Na2Li2SrP2 (space group R-3m) by PBEsol (remark: without LO-TO splitting) → highest zone-center phonon 384 cm⁻¹
Ag2SrBaS2Se (space group Cm), at 2 GPa by r2SCAN → longest distance from Se to its first shell of neighbours 3.200 Å, change in volume -3.857 %
CuFr5O2Te (space group P4/mmm), -3% biaxial strain parallel to (110) by HISS (remark: without LO-TO splitting) → highest zone-center phonon 640 cm⁻¹
InAl4N3As2 (space group R3m) by r2SCAN → lowest optical phonon at the zone centre (negative if imaginary) 48.78 cm⁻¹
Ti6IrBi (space group Pm-3), +1% biaxial strain in the (001) plane by r2SCAN → lowest optical phonon at the zone centre (negative if imaginary) 92.73 cm⁻¹
ordered Sc0.25Al0.75N (space group Amm2), at 20 GPa by PET-MAD-S 1.6 (machine-learned potential) → mean lattice thermal conductivity at 300 K 103.6 W/(m K), mean lattice thermal conductivity at 300 K with a single isotope of each element 103.7 W/(m K)
Ir2TiCaGe (space group I-4m2) by r2SCAN → volume 18 Å³ per atom
beta-NaFeO2-type MgSiN2 by PBEsol → lowest optical phonon at the zone centre (negative if imaginary) 212.1 cm⁻¹, mean electronic relative permittivity 4.418, long-wavelength refractive index (mean over directions) 2.102